r²SCAN+rVV10 run on Rb2Li2HfTe4(001) (space group C222) finished: surface energy = 0.32 J/m2
r²SCAN+rVV10 run on Ga6AlAs4Te4(100) (space group F-43m) finished: surface energy = 0.58 J/m2
r²SCAN run on Gd2ZrO5 (space group Cmcm) finished: largest atomic moment = 6.83 μB, magnetisation = 0.00 T, lead of parallel spins over the best other order = -4 meV per magnetic atom
r²SCAN run on TiMoAl2 (space group I4/mmm) finished: formation energy = -0.36 eV/atom
r²SCAN run on Ca2GaSi3 (space group Imm2) finished: formation energy = -0.46 eV/atom
r²SCAN run on LiIrPd3Zn3(11-20) (space group R-3m) finished: surface energy = 1.61 J/m2
r²SCAN run on Pd8AlGe2 (space group Immm) finished: bulk modulus = 168 GPa
r²SCAN run on Y3SbO7 (space group Cmcm) finished: formation energy = -3.25 eV/atom
HSE06+D3 run on SeS (space group P3221) finished: volume = 24.8 Å³/atom
r²SCAN run on CsInO2 (space group Pna21) finished: calculated band gap = 2.54 eV
r²SCAN+rVV10 run on Rb2ZnFe2Te4 (space group Ibam) finished: formation energy = -0.63 eV/atom
r²SCAN run on Ta12HgGa3SnC8 (space group P3m1) finished: volume = 13.8 Å³/atom
r²SCAN run on ordered Sn0.25Ge0.75Te(0001) (space group R3m) finished: surface energy = 0.28 J/m2
r²SCAN run on KMgSb (space group P4/nmm) finished: calculated band gap = 1.74 eV
r²SCAN run on BaTmCuS3 (space group Cmcm) finished: volume = 22.6 Å³/atom
r²SCAN run on Mg3(PO4)2 (space group P21/c) finished: volume = 11.2 Å³/atom